Computed values

optB88-vdW//rev-vdW-DF2 gives the reaction Ni(PF3)4* → Ni(PF3)3* + PF3* on Ni/Si-terminated NiSi(111) precovered with 13.0 Si per nm² (1.54 nm² cell) (remark: the same calculation in rev-vdW-DF2 missed its lab check on clean surfaces' barriers; the surface itself rearranges; the search may have missed a lower arrangement of the layer; the clean surface was searched harder than the layer; the clean surface's cell may differ in width; it binds differently on the clean surface) a transition-state energy relative to that on the clean surface, both referenced to the gas phase of -0.26 eV. RPBE//rev-vdW-DF2 predicts that Nb2P (Pmma) (remark: not checked against measurements) has a ΔH$_f$(298 K) from Nb(s) and P(s, black), harmonic approximation of -0.843 eV/atom. DD-RSH-CAM gives interstitial Co in wurtzite BeO (P63mc) a closest cobalt–oxygen distance, charge state +3 of 1.78 Å, a closest cobalt–oxygen distance, charge state +1 of 1.92 Å, a closest cobalt–oxygen distance, charge state 0 of 1.82 Å, a closest cobalt–oxygen distance, charge state -1 of 1.79 Å, a closest cobalt–oxygen distance, charge state -2 of 1.83 Å and a closest cobalt–beryllium distance, charge state -3 of 1.87 Å. HSE06 gives C at the O position ($\mathrm{C_{O}}$) in m-zirconia (charge -1, spin 1/2, on the O site with 4 Zr at a mean 2.21 Å, about C1 symmetry, nucleus: O with 3 Zr at 2.05 to 2.17 Å, 2.96 Å from the atom with the most spin) (remark: this charge is never the stable one) a ¹⁷O HFC principal value A$_{ii}$ (lowest in magnitude) of -3.18 MHz, a ¹⁷O HFC principal value A$_{ii}$ (second largest in magnitude) of -3.28 MHz, a principal component of A(¹⁷O) with the largest absolute value of -13.7 MHz and a core-polarisation term of the isotropic ¹⁷O HFCC of 2.70 MHz. transition-state theory on HSE06-D3(BJ)//r²SCAN+rVV10 predicts that Mo(CO)6 adsorbed on a full inhibitor layer of (dimethylamino)trimethylsilane (bound by SiMe3(NMe2) + H* → SiC3H9* + C2H7N; 2.7 per nm²) on a-Al$_2$O$_3$ (7.2 OH/nm²) (surface cell area 1.11 nm²) (remark: not checked against measurements; one patch of a glass that a learned potential made; the slab has a lower form; with estimated vibrations) has a molecular desorption activation energy from the local Arrhenius slope at 250 °C of 0.60 eV, a log10 of the first-order rate constant for molecular desorption in s⁻¹ at 150 °C of 9.3, a log10 of the first-order rate constant for molecular desorption in s⁻¹ at 250 °C of 10.7 and a log10 of the first-order rate constant for molecular desorption in s⁻¹ at 350 °C of 11.6. r²SCAN-D4/SMD//B3LYP-D4 gives the reaction S(O)$_2$(OH)(OOH) + Ge(OH)$_2$(SiH$_3$)$_2$ → H$_2$SO$_4$ + Ge(OH)$_2$(SiH$_3$)(OSiH$_3$) in aqueous solution (1 mol dm⁻³ in pure water, undissociated forms, no explicit solvent) (remark: checked against only a few measurements) a reaction free energy at 25 °C of -463.4 kJ/mol. rev-vdW-DF2 gives atomic O adsorbed on Rh(111) precovered with 1.3 (Cp) per nm² (1.57 nm² cell) (remark: this method missed its lab check on clean surfaces; the clean surface's cell may differ in width) a change in E$_{ads}$ with respect to the pristine surface (positive = less strongly bound) of -0.01 eV. r²SCAN+rVV10 gives antipolar orthorhombic (Pbca) Hf0.5Zr0.5O2 with Al on 12.5% of the cation sites, Si on 6.25% of the cation sites and compensating vacancies on 3.12% of the O sites (stress-free, one quasi-random Hf13Zr13Al4Si2O62 cell) a volume per cation site of 32.26 Å3. r²SCAN-D4/SMD//B3LYP-D4 gives Si–C bond cleavage in the SiC or SiCO cluster model Si(OH)$_2$F-CH$_2$SiH$_3$ by F⁻ in aqueous solution (associative pathway, 3 additional explicit waters, etchant concentration 1 mol/L) (remark: this method missed its lab check) a reactant-complex free energy at 25 °C, referenced to the free reactants of 5.1 kJ/mol, a ΔG$_{TS1}$ relative to the sum of the isolated reactants (Si–F bond making, T = 25 °C) of 28.7 kJ/mol, a ΔG$_{IM}$ relative to the sum of the isolated reactants (adduct intermediate, T = 25 °C) of 14.8 kJ/mol, a Gibbs free energy change ΔG on going from the separated reactants to the second TS (Si–C scission and hydrogen transfer) at 25 °C of 130.6 kJ/mol and a relative free energy of the product complex (PC) at 25 °C, with the sum of the isolated reactants set to zero of -81.2 kJ/mol. r²SCAN+rVV10 gives Zr-doped brookite TiO$_2$ (1 Zr on Ti sites per 16 f.u.) (fully relaxed, space group P1) (remark: not checked against measurements; the brookite cell's phonons weren't tested) an average Ti–ligand bond length of 1.945 Å, an effective number of neighbours coordinating titanium of 5.8, an average Zr–ligand bond length of 2.065 Å and an effective number of neighbours coordinating zirconium of 5.9. r²SCAN+rVV10 gives one CO2 molecule in a-SiC:H with 42 at.% H (modeled as Si$_{40}$C$_{44}$H$_{60}$) (solute at rest in its lowest-energy site in one amorphous cell, centred 1.94 Å from the nearest atom of the solute-free host, minimum solute–host separation r(C–H) = 2.09 Å) (remark: the glass is a bond-switching model; for the intact gas, which may also react with the glass) a highest harmonic frequency from the guest-only partial Hessian of 2410 cm⁻¹, a 2nd highest guest harmonic frequency in the frozen-host approximation of 1360 cm⁻¹, a harmonic vibrational frequency of the guest's 3rd highest mode with the glass atoms frozen of 610 cm⁻¹, an ω$_{harm}$ of the guest (4th highest mode, fixed host) of 570 cm⁻¹, an ω$_{harm}$ of the guest (5th highest mode, fixed host) of 250 cm⁻¹ and an ω$_{harm}$ of the guest (6th highest mode, fixed host) of 190 cm⁻¹. one-shot HSE06 on r²SCAN+rVV10 orbitals and geometries predicts that a substrate-free Hf$_{0.5}$Zr$_{0.5}$O$_2$ film 6 cation layers thick, cut parallel to the (001) plane of the antipolar Pbca crystal (orientation given in the axes of a 10.0 × 5.2 × 5.1 Å cell, Hf planes alternating with Zr planes, both faces clean) (remark: not checked against measurements; the k-mesh can miss a band edge) has an E$_{vac}$ − E$_{CBM}$(bulk) averaged over both faces of 2.31 eV. scalar-relativistic Hartree-Fock gives a single gas-phase pair of neutral Zn and Bi atoms (lowest electronic state found, relative to the separated-atom limit) (remark: not checked against measurements; lacks spin-orbit coupling, which matters here) an interaction energy at a separation of 1.8 Å of 8.153 eV, an interaction energy at a separation of 2 Å of 4.140 eV, an interaction energy at a separation of 2.2 Å of 1.994 eV, an interaction energy at a separation of 2.4 Å of 0.925 eV, an interaction energy at a separation of 2.6 Å of 0.450 eV and an interaction energy at a separation of 2.8 Å of 0.257 eV. HSE06 predicts that interstitial oxygen near the interface of SiO$_2$ on Si$_3$N$_4$ (host a-Si$_3$N$_4$, depth from interface 1: 0.5 Å, bonded neighbors: 2 Si at q = +1, 2 Si at q = -2) (remark: one site in one model) has a net spin moment, q = +1 of 1 Bohr magnetons, a d$_{min}$ of the O atom (bond to Si, q = +1) of 1.615 Å, a partial charge of the oxygen atom from intrinsic atomic orbitals, charge state +1 of -0.89 e and a largest local magnetic moment by Hirshfeld analysis, on N, charge state +1 of 0.38 Bohr magnetons. PBE0-D3(BJ)//ωB97X-D3(BJ) predicts that electron-induced heterolytic cleavage of an isolated CHF$_2$CHF$_2$ molecule into CHF$_2$⁺ and CHF$_2$⁻ ions (parent molecule: 1,1,2,2-tetrafluoroethane) (remark: not checked against measurements) has a thermodynamic threshold energy at 0 K of 12.10 eV. CCSD(T)//ωB97X-D3(BJ) predicts that the gas-phase dissociative ionization e⁻ + MgCl(NMe2) → Mg(NMe2)⁺ + Cl + 2 e⁻ (remark: not checked against measurements; a ground state's spin is unsure) has a thermodynamic threshold energy at 0 K of 11.82 eV.